First-principles data

With r²SCAN, we obtain for monoclinic GeHfSi<sub>3</sub>TiZr<sub>2</sub> (space group Pm, No. 6) an average distance from Ti to its 7 nearest neighbors of 2.711 angstrom and an average distance from Zr to its 7 nearest neighbors of 2.759 angstrom. With MACE-MPA-0 (machine-learned potential), we obtain for monoclinic Fe<sub>5</sub>Mn (space group P2/m, No. 10) a shear modulus (VRH average) of 83.86 GPa, an aggregate Young's modulus Y (VRH) of 210.7 GPa, a Poisson's ratio (Voigt–Reuss–Hill average) of 0.256, a longitudinal sound velocity v<sub>l</sub> (polycrystalline) of 5.659 km s⁻¹, an aggregate shear-wave velocity V<sub>S</sub> of 3.241 km s⁻¹ and a θ<sub>D</sub>^el of 473.8 K. Calculations on a sheet of hexagonal NbO<sub>2</sub> (space group P6<sub>3</sub>/mmc, No. 194) (2L) with PBE+D3(BJ) yield a computed band gap of 0.00 eV. In experiments on bulk NbO2 (I41/a), the band gap is 0.88 eV. Calculations on tetragonal LaNaS<sub>2</sub> (space group I4<sub>1</sub>/amd, No. 141) with GGA-PBEsol yield a computed band gap of 2.29 eV. With r²SCAN+D3(BJ), we obtain for a sheet of gamma-In2S3 (space group P-3m1) (3 layers) a computed E<sub>g</sub>^dir of 1.168 eV. Experimentally, bulk In2S3 (β, I41/amd) has a smallest direct gap of 2.03 eV (300 K, optical). Calculations on hexagonal Pd<sub>4</sub>Si<sub>2</sub>Zr<sub>3</sub> (space group P-62m, No. 189) with WC yield an average DOS within approximately ±0.4 eV of the Fermi level of 0.578 states/eV per atom. With PBE+D3(BJ), we obtain for a sheet of VSeTe (space group P-3m1) (3 layers) (remark: doubtful) a work function φ of 5.32 eV. With TPSS, we obtain for Al substituting for Ir in IrO2 (space group P42/mnm) (1 in 8) (remark: doubtful: it includes the strain energy of another functional's geometry) a substitution energy E<sub>sub</sub> of -5.79 eV. Calculations on the (010) surface of orthorhombic ordered W<sub>0.8</sub>Mo<sub>0.2</sub> (space group Fmmm, No. 69) (4.5 Å thick) with revPBE yield a computed band gap of 0.00 eV. With GGA-PBEsol, we obtain for orthorhombic NaRbS<sub>3</sub> (space group Cmc2<sub>1</sub>, No. 36) a mass density of 2.522 g cm⁻³, a mean distance to the closest neighbouring atom of 2.484 angstrom, a length of lattice vector a of 7.188 angstrom, a b of 8.937 angstrom, a c lattice constant of 8.389 angstrom and an average distance from Na to its 9 nearest neighbors of 3.276 angstrom. Calculations on the (010) surface of orthorhombic CMoW (space group Pna2<sub>1</sub>, No. 33) (12.2 Å thick) with r²SCAN yield a work function φ of 4.20 eV. With GGA-PBE, we obtain for a neutral N vacancy (site 5 of 6) in In5AlN6 (space group P3m1) (36-atom cell) an average outward relaxation of the first-neighbor shell around the defect of -0.069 angstrom and a maximum host-atom displacement of 0.086 angstrom. With r²SCAN, we obtain for the (001) surface of ferruccite (BF<sub>4</sub>Na) (13.7 Å thick) a surface formation energy of 0.19 J m-2. Calculations on the neutral point defect Si<sub>Ge</sub> (site 2 of 2) in monoclinic GeN<sub>4</sub>Si<sub>2</sub> (space group Pm, No. 6) (28-site supercell) with GGA-PBE yield a computed largest spacing between adjacent energy levels near the Fermi level of 3.490 eV and a computed energy gap between occupied and unoccupied states of 3.490 eV. Calculations on the (001) surface of S (space group Pm-3m) (15.2 Å film) with GGA-PBE (remark: doubtful: the cells may differ in a second way, such as a distortion that only some of them made, so their differences needn't come from the stated change) yield an average DOS within approximately ±0.2 eV of the Fermi level of 0.495 states/eV per atom. Calculations on cubic Al<sub>3</sub>MnNi<sub>4</sub> (space group Im-3m, No. 229) with SevenNet-l3i5 (machine-learned potential) (remark: not the ground state) yield a volume per atom of 12.0 Å³/atom.